First-principles data

Calculations on GeTiO4 (Cmmm) with GGA-PBE yield a lowest zone-center optical phonon frequency (negative if imaginary) of 66.70 cm-1.
Calculations on NaO3 (I4/mcm) with SevenNet-l3i5 (machine-learned potential) yield a bulk modulus of 33 GPa.
Calculations on InGa3Se4 (Cm) (+1.6% biaxial strain in the (100) plane) with PET-MAD-S 1.6+D3(BJ) (machine-learned potential) yield a V/N of 26.2 Å³/atom.
With GGA-PBEsol, we obtain for Mn₃GaN (Pm3̄m) (+1.6% biaxial strain in the (001) plane) a density of 7.791 g/cm³, a mean NN distance of 2.026 Å, a shortest N–neighbor distance in the first coordination shell of 1.848 Å, a longest N bond length in the first coordination shell of 1.893 Å and an out-of-plane strain normal to (001) of -0.792 %.
With SevenNet-0 (machine-learned potential), we obtain for ScInO₃ (Pm3̄m) a V/N of 13.6 Å³/atom.
Calculations on a sheet of GeBiSbSe4 with GGA-PBE (remark: doubtful) yield an ionization potential (IP) of 5.51 eV.
Calculations on a sheet of Ga₂SeS with DFT-LDA (remark: without LO-TO splitting) yield a highest Γ-point phonon frequency of 350 cm-1.
Calculations on HfZrO4 (P-4m2) with r²SCAN (remark: doubtful: it includes the strain energy of another functional's geometry) yield a ΔEf of -3.82 eV atom⁻¹.
With PBE+D3(BJ), we obtain for NbW₃S₈ (P6̄m2) (-2.4% biaxial strain in the (0001) plane) (remark: doubtful: the average over energy may be far from the value at the Fermi level itself, and can even change the other way) a density of states within about 0.4 eV of the Fermi energy of 0.192 states/eV per atom.
Calculations on Sc₃LaB (Pm3̄m) with RPBE yield a ΔEf of -0.01 eV atom⁻¹.
Calculations on Mo₂Se₃Te (P3m1) (-3% biaxial strain in the (0001) plane, other dimensions held) with PBE+D3(BJ) yield a mean NN distance of 2.543 Å, a shortest Te–neighbor distance in the first coordination shell of 2.691 Å and a longest Te bond length in the first coordination shell of 2.691 Å.
Calculations on Pd₄C (Pm3̄m) with PET-OMat-S (machine-learned potential) yield a ΔEf of 0.22 eV atom⁻¹.
With GW (G₀W₀@PBE), we obtain for Li3N (P6/mmm) a calculated Eg (direct) of 2.016 eV.
Calculations on CoCu3 (Cmmm) with SevenNet-0 (machine-learned potential) yield a lowest zone-center optical phonon frequency (negative if imaginary) of -64.70 cm-1.
With GGA-PBE, we obtain for ErNbO₄ (Cmmm) (remark: doubtful) an orientationally averaged effective hole mass (harmonic average) of 1.486 mₑ.
With GGA-PBE, we obtain for NbVW2 (P2/m) (+2.4% uniaxial strain along [010], other dimensions held) a density of states within about 0.2 eV of the Fermi energy of 0.844 states/eV per atom, an average Fermi velocity of 4.570 10⁵ m/s, a ΔE vs. the undeformed cell of 8.772 meV per atom and a uniaxial stress σ (positive in tension) of 6.937 GPa.